DFT results

Formula & Case & Functional & Remark & Result \\
\hline
a-Al$_{2}$O$_{3}$ (7.2 OH/nm²) & tricarbonyl(cycloheptatriene)molybdenum adsorbed on a full inhibitor layer of ethanol (bound by EtOH + OH* → C2H5O* + H2O; 5.4 per nm²), 1.11 nm² supercell & HSE06-D3(BJ)//r2SCAN+rVV10 & not checked against measurements; one patch of a glass that a learned potential made; the slab has a lower form & adsorption energy for molecular (undissociated) adsorption, negative if favourable -0.66 eV \\
amorphous oxide of Ga and Zn in the atomic ratio 1:5 & O atom (bonded to 4 Zn at 1.88 to 2.14 Å), pristine structure from quench run 1 & LAK on r2SCAN geometries & such values missed their lab check; a learned potential made the glass & ¹⁷O quadrupole coupling constant (C_Q) 2.21 MHz \\
amorphous InGaZnO$_{4}$ with a low mass density of 4.75 g cm⁻³ & Ga atom (neighbours O at 1.83, 1.84, 1.85 and 1.87 Å; nearest metal Ga at 3.18 Å), pristine structure from quench run 5 & r2SCAN ΔSCF & not checked against measurements; a learned potential made the glass & Ga 2p XPS binding energy shift vs. the mean over Ga atoms in the defect-free film -0.05 eV \\
HO$_{2}$ on clean Cu(111) & 1.14 intact molecules per nm² & r2SCAN+rVV10 & at best metastable, as a reacted form is lower in r2SCAN+rVV10 & distortion energy of the surface on adsorption 0.12 eV; adsorbate distortion energy 0.55 eV; interaction term of the adsorption energy, with adsorbate and surface in their deformed geometries -2.60 eV; nonlocal correlation contribution to the adsorption energy (dispersion) -0.20 eV; change in zero-point energy upon adsorption 0.06 eV; highest harmonic wavenumber of the adsorbate 3690 1/cm \\